BEEF-vdW gives a neutral Zr monovacancy in monoclinic CuZrBr6 (space group No. 5) (supercell of 32 atoms) a calculated maximum bandgap in the neighbourhood of the Fermi energy of 0.957 eV and a calculated highest occupied to lowest unoccupied eigenvalue gap of 0.048 eV.

LDA gives a P-for-N substitution (site 2 of 8) in trigonal In3GaAl4N8 (space group No. 156) (substitution level 1/32) (remark: doubtful: it includes the strain energy of another functional's geometry) a substitution energy E_sub of 1.75 eV.

PBEsol gives an Al-for-Zn substitution in tetragonal Sc4Co3Zn (space group No. 123) (substitution level 1/4) (remark: doubtful) a substitution energy E_sub of -0.15 eV.

HSE06 gives the (110) facet of monoclinic Ba3Sc2Bi4 (space group No. 12) (film thickness 13.8 Å) a surface formation energy of 0.50 J m-2.